Calculated properties

Au solute atom at the [1-10]-axis Σ3 symmetric tilt CSL boundary on the (112) plane of bcc Mo, energetically preferred site, 0.73 nm² of boundary area per solute atom by DFT (r2SCAN) => shortest Au-Mo distance from the solute 2.71 Å, Bader charge of the Au solute -1.15 e, Voronoi volume of the Au solute 16.5 Å³